Calculated properties

GeO2 (Pna21), (100) surface, 5.2 Å film / HSE06 / VBM depth below vacuum 9.41 eV